Computed values

According to DFT-r2SCAN, ordered SrZn₁.₅Cd₀.₅GeSi in C2, no. 5 has a mass per unit volume of 5.550 g/cm³, a mean NN distance of 2.672 Å, a lattice parameter along the a axis of 6.248 Å, a lattice parameter b of 10.48 Å, a cell parameter along the c axis of 6.261 Å and a β (conventional cell) of 90.18 °.
According to SevenNet-l3i5+D3(BJ) (machine-learned potential), MgZn₂F₆ in P-31m, no. 162 (remark: without LO-TO splitting) has a highest optical phonon frequency at Γ of 458 cm^-1.
At the DFT-r2SCAN level, L10 VIr in P4/mmm (+1% biaxial strain in the (100) plane) shows a density of states within about 0.2 eV of the Fermi energy of 1.054 states/eV per atom, a Fermi-surface average of vF of 4.548 10⁵ m/s, an energy relative to the unstrained structure of 5.087 meV/atom and a mean biaxial stress (tension positive) of 5.713 GPa.
At the AM05 level, CsBaBr3 in Pnma (on the lattice of CsPbBr3) shows a calculated electronic band gap of 4.44 eV.
At the DFT (LDA) level, B2 YZn in Pm-3m, no. 221 (at p = 0.5 GPa) shows a density of states within about 0.2 eV of the Fermi energy of 1.182 states/eV per atom and a Fermi-surface average of vF of 2.723 10⁵ m/s.
According to PET-MAD-S 1.6 (machine-learned potential), MgTiAuAg in F-43m, no. 216 has a softest optical mode frequency at q = 0 (negative if unstable) of 77.86 cm^-1.
At the DFT-r2SCAN level, BaZrP₂ in R-3m, no. 166 shows a softest optical mode frequency at q = 0 (negative if unstable) of 95.85 cm^-1.
At the PET-MAD-S 1.6 (machine-learned potential) level, Tl2Sn2S3 in C2/m shows a ΔHf of -0.49 eV/atom.